Calculations on Na2CuGe2O6 (space group P21/c) with SevenNet-0 (machine-learned potential) yield a formation enthalpy of -1.56 eV atom⁻¹.